| formula | system | theory | remark | result |
|---|---|---|---|---|
| (2×1)-reconstructed silicon (100) surface with one fluorine atom bonded to each dimer atom | one impact of a neutral 15 eV Ar atom, incident along the normal, on a line that passes 1.31 Å from Si 2.5 Å below the top and 0.63 Å from Si 3.9 Å below the top, slab at 0 K, depths below the host's highest atom, negative above it | r²SCAN molecular dynamics | one trajectory, not a mean | ΔE_pot(t = 48.8 fs) 2.25 eV; ΔE_pot(t = 57.7 fs) 5.06 eV; ΔE_pot(t = 68.5 fs) 7.98 eV; ΔE_pot(t = 82.6 fs) 9.12 eV; ΔE_pot(t = 157.6 fs) 7.70 eV; ΔE_pot(t = 211.6 fs) 5.08 eV |
| adsorbate-free Pt(111) | one impact of a neutral 6.8 eV Xe atom, approach at 45° from perpendicular, extrapolated incoming path passing two first-layer Pt atoms at 0.70 and 1.57 Å, target temperature 0 K, depth increasing inward from the highest host atom | r²SCAN molecular dynamics | one trajectory, not a mean | ΔE_pot(t = 359.6 fs) 1.16 eV |
| Cl/W(110) at a coverage of 4.7 atoms/nm² | recoil ejection of WCl from the surface, kick along the outward normal to the group WCl as a whole with ligands that it shared with its neighbours, which has 10 W-W, 1 W-Cl and 2 Cl-W bonds to the surface and whose W lies 1.83 Å below the highest atom, 0.85 nm² cell at 0 K, one trajectory after a recoil of 13.84 eV | r²SCAN molecular dynamics | - | ΔE_pot(t = 15.72 fs) 1.59 eV; ΔE_pot(t = 32.84 fs) 3.67 eV; ΔE_pot(t = 52 fs) 4.93 eV; ΔE_pot(t = 69.56 fs) 6.60 eV; ΔE_pot(t = 95.32 fs) 8.07 eV; ΔE_pot(t = 124.28 fs) 9.40 eV |